First-principles data

Hf$_2$Si$_4$C$_5$ (R$\bar{3}$m) (with the lattice vectors of Ta$_2$Si$_4$C$_5$) was studied in rev-vdW-DF2, where its N(E) within ~0.4 eV of E$_F$ equals 0.189 states/eV per atom.

Within PBE+D3(BJ), Mo3ReS8 (P-6m2) (+1.5% biaxial strain in the (0001) plane) (remark: doubtful) is found to have a N(E) within ~0.4 eV of E$_F$ of 0.272 states/eV per atom and a spin polarization near the Fermi level of 15.56 %.